With DFT (r2SCAN), we obtain for MgPd₅Te (No. 123) an average Mg Bader charge of 1.61 e, an average Pd Bader charge of -0.39 e and an average Te Bader charge of 0.33 e.
Calculations on MgFeGe (P4/nmm) with DFT (r2SCAN) yield an average Mg Bader charge of 1.59 e, an average Fe Bader charge of 0.00 e and an average Ge Bader charge of -1.60 e.
Calculations on Ca₄Au₁₀In₃ (No. 64) with DFT (r2SCAN) yield an average Ca Bader charge of 1.44 e, an average Au Bader charge of -0.77 e and an average In Bader charge of 0.64 e.
With r2SCAN+rVV10, we obtain for C₁₂H₁₀BiBr₃N₂ (No. 2) an average N Bader charge of -1.36 e, an average H Bader charge of 0.09 e, an average C Bader charge of 0.16 e, an average Bi Bader charge of 1.60 e and an average Br Bader charge of -0.58 e.
Calculations on Ag4NiF6 (P4/mnc) with r2SCAN+U yield an average Ag Bader charge of 0.77 e, an average Ni Bader charge of 1.42 e and an average F Bader charge of -0.75 e.
With DFT (r2SCAN), we obtain for Sr₆Ag₅Zn (No. 65) an average Sr Bader charge of 1.28 e, an average Ag Bader charge of -1.29 e and an average Zn Bader charge of -1.21 e.
With r2SCAN+rVV10, we obtain for NaSrBr₂Cl (No. 63) an average Na Bader charge of 0.88 e, an average Sr Bader charge of 1.61 e, an average Br Bader charge of -0.82 e and an average Cl Bader charge of -0.84 e.
With DFT (r2SCAN), we obtain for Nb3VMn4 (P4/mmm) an average Nb Bader charge of 0.62 e, an average V Bader charge of 0.56 e and an average Mn Bader charge of -0.60 e.
Calculations on KFePt3O8 (Cm) with DFT (r2SCAN) yield an average K Bader charge of 0.88 e, an average Fe Bader charge of 1.87 e, an average Pt Bader charge of 1.62 e and an average O Bader charge of -0.95 e.
With r2SCAN+rVV10, we obtain for C₆H₄CuN₄O₂ (No. 14) an average Cu Bader charge of 1.18 e, an average C Bader charge of 0.47 e, an average O Bader charge of -1.24 e, an average N Bader charge of -0.49 e and an average H Bader charge of 0.11 e.
With r2SCAN+U, we obtain for Cu2NiTi3(PO4)6 (P1) an average Cu Bader charge of 1.39 e, an average Ni Bader charge of 1.47 e, an average Ti Bader charge of 2.48 e, an average P Bader charge of 3.90 e and an average O Bader charge of -1.46 e.
With r2SCAN+rVV10, we obtain for Cs₃Y₂Br₉ (No. 167) an average Cs Bader charge of 0.87 e, an average Y Bader charge of 2.06 e and an average Br Bader charge of -0.75 e.
Calculations on Li₂O₂ (No. 189) with DFT (r2SCAN) yield an average Li Bader charge of 0.89 e and an average O Bader charge of -0.89 e.
With DFT (r2SCAN), we obtain for Y₆Si₅ (No. 72) an average Y Bader charge of 1.59 e and an average Si Bader charge of -1.91 e.
With r2SCAN+rVV10, we obtain for BaLa₂S₄ (No. 63) an average Ba Bader charge of 1.50 e, an average La Bader charge of 1.92 e and an average S Bader charge of -1.34 e.
Calculations on Nb₃VTe₆ (No. 182) with r2SCAN+rVV10 yield an average Nb Bader charge of 1.12 e, an average V Bader charge of 1.10 e and an average Te Bader charge of -0.74 e.
Calculations on K₂LiMoCl₆ (No. 166) with r2SCAN+U+rVV10 yield an average K Bader charge of 0.90 e, an average Li Bader charge of 0.91 e, an average Mo Bader charge of 1.73 e and an average Cl Bader charge of -0.74 e.
Calculations on Pb(N₃)Br (No. 62) with DFT (r2SCAN) yield an average Pb Bader charge of 1.35 e, an average N Bader charge of -0.25 e and an average Br Bader charge of -0.60 e.
With DFT (r2SCAN), we obtain for Sc₃Cu₂Ag₃ (No. 189) an average Sc Bader charge of 1.57 e, an average Cu Bader charge of -1.15 e and an average Ag Bader charge of -0.80 e.
With DFT (r2SCAN), we obtain for BaRuO₄F (No. 2) an average Ba Bader charge of 1.72 e, an average Ru Bader charge of 2.28 e, an average O Bader charge of -0.79 e and an average F Bader charge of -0.82 e.
Calculations on NiHfTe (Cmcm) with r2SCAN+rVV10 yield an average Ni Bader charge of -1.01 e, an average Hf Bader charge of 1.67 e and an average Te Bader charge of -0.66 e.
With DFT (r2SCAN), we obtain for Y₃RhPt₂ZnIn₂ (No. 38) an average Y Bader charge of 1.73 e, an average Rh Bader charge of -1.30 e, an average Pt Bader charge of -1.88 e, an average Zn Bader charge of -0.12 e and an average In Bader charge of -0.01 e.
Calculations on YNbNi₂Sn₂ (No. 31) with DFT (r2SCAN) yield an average Y Bader charge of 1.61 e, an average Nb Bader charge of 1.16 e, an average Ni Bader charge of -1.00 e and an average Sn Bader charge of -0.38 e.
With r2SCAN+U, we obtain for Na₃MnSiO₄(CO₃) (No. 11) an average Na Bader charge of 0.89 e, an average Mn Bader charge of 1.86 e, an average Si Bader charge of 3.31 e, an average C Bader charge of 2.34 e and an average O Bader charge of -1.45 e.